Bi25GaO39 (space group P1) | r2SCAN meta-GGA | stiffness coefficient c44: 31.3 GPa | stiffness coefficient c55: 38.8 GPa | stiffness coefficient c66: 38.8 GPa | stiffness coefficient c14: 2.2 GPa | stiffness coefficient c15: 1.2 GPa | stiffness coefficient c16: 0.2 GPa
CaYIr4 (space group F-43m) | r2SCAN meta-GGA | stiffness coefficient c11: 280 GPa | stiffness coefficient c12: 158 GPa | stiffness coefficient c44: 89.4 GPa
VCr2Ga2 (space group C2/m) | r2SCAN meta-GGA | stiffness coefficient c11: 242 GPa | stiffness coefficient c12: 83.7 GPa | stiffness coefficient c13: 38.1 GPa | stiffness coefficient c22: 157 GPa | stiffness coefficient c23: 66.3 GPa | stiffness coefficient c33: 177 GPa
Hf2TiSi2 (space group P4/mbm) | r2SCAN meta-GGA | stiffness coefficient c11: 286 GPa | stiffness coefficient c12: 80.4 GPa | stiffness coefficient c13: 96.8 GPa | stiffness coefficient c33: 242 GPa | stiffness coefficient c44: 137 GPa | stiffness coefficient c66: 96.9 GPa
Fe3B7O13Cl (space group R3c) | r2SCAN+U | stiffness coefficient c11: 284 GPa | stiffness coefficient c12: 94.7 GPa | stiffness coefficient c13: 85.2 GPa | stiffness coefficient c33: 228 GPa | stiffness coefficient c44: 85.9 GPa | stiffness coefficient c14: -11.6 GPa
CuGe2SiAs4 (space group Fmm2) | r2SCAN meta-GGA | stiffness coefficient c11: 98.5 GPa | stiffness coefficient c12: 56.1 GPa | stiffness coefficient c13: 33.9 GPa | stiffness coefficient c22: 102 GPa | stiffness coefficient c23: 75.2 GPa | stiffness coefficient c33: 73.5 GPa
Sr2PdGa3 (space group Pmm2) | r2SCAN meta-GGA | stiffness coefficient c44: 19.7 GPa | stiffness coefficient c55: 23.4 GPa | stiffness coefficient c66: 27.0 GPa
ScIn7 (space group Fm-3m) | r2SCAN meta-GGA | stiffness coefficient c11: 66.2 GPa | stiffness coefficient c12: 44.9 GPa | stiffness coefficient c44: 5.3 GPa
Ba3Fe3N5 (space group P-1) | r2SCAN meta-GGA | stiffness coefficient c24: 1.9 GPa | stiffness coefficient c25: -2.6 GPa | stiffness coefficient c26: 8.7 GPa | stiffness coefficient c34: 2.0 GPa | stiffness coefficient c35: -11.0 GPa | stiffness coefficient c36: 9.7 GPa
Sr2MgHfS5 (space group Cmc21) | r2SCAN meta-GGA | stiffness coefficient c44: 28.0 GPa | stiffness coefficient c55: 23.7 GPa | stiffness coefficient c66: 32.2 GPa
La5MgRe3O16 (space group P-1) | r2SCAN meta-GGA | stiffness coefficient c44: 77.7 GPa | stiffness coefficient c55: 75.0 GPa | stiffness coefficient c66: 75.6 GPa | stiffness coefficient c14: 6.5 GPa | stiffness coefficient c15: 3.7 GPa | stiffness coefficient c16: -16.2 GPa
CaGeIrO5 (space group C2/c) | r2SCAN meta-GGA (remark: elastically unstable) | stiffness coefficient c44: 12.4 GPa | stiffness coefficient c55: 85.1 GPa | stiffness coefficient c66: 1.6 GPa | stiffness coefficient c15: 38.6 GPa | stiffness coefficient c25: 7.9 GPa | stiffness coefficient c35: -30.2 GPa
Ca2Pd3Ag (space group R-3m) | r2SCAN meta-GGA | stiffness coefficient c11: 149 GPa | stiffness coefficient c12: 65.6 GPa | stiffness coefficient c13: 63.6 GPa | stiffness coefficient c33: 159 GPa | stiffness coefficient c44: 31.7 GPa | stiffness coefficient c14: 9.8 GPa
NaIO2F2 (space group Cmcm) | r2SCAN meta-GGA | stiffness coefficient c44: 15.3 GPa | stiffness coefficient c55: 14.8 GPa | stiffness coefficient c66: 3.5 GPa
MnSc2Se4 (space group C2/m) | r2SCAN meta-GGA | stiffness coefficient c11: 87.5 GPa | stiffness coefficient c12: 26.1 GPa | stiffness coefficient c13: 40.9 GPa | stiffness coefficient c22: 114 GPa | stiffness coefficient c23: 36.6 GPa | stiffness coefficient c33: 97.4 GPa
SrNiAs2 (space group Cmcm) | r2SCAN meta-GGA | stiffness coefficient c11: 119 GPa | stiffness coefficient c12: 45.7 GPa | stiffness coefficient c13: 55.5 GPa | stiffness coefficient c22: 150 GPa | stiffness coefficient c23: 56.3 GPa | stiffness coefficient c33: 131 GPa